First-principles data

rev-vdW-DF2 predicts that the band of the antisymmetric deformation of CH3 bonded to C (2 modes per cell) at the reacting site after the step Hf-O-H* + ZnEt2 → Hf-O-ZnEt* + C2H6 (earlier: HfCl4 binds at O-H and loses Cl as HCl, then H2O replaces the grafted group's Cl with OH, releasing HCl (three times)) on α-cristobalite SiO2(101) with 4.9 single silanols per nm² (1.6 nm² cell) (remark: such values missed their lab check in r2SCAN+rVV10; the product may have lower forms) has a harmonic vibrational frequency (intensity-weighted average) of 1444 cm⁻¹.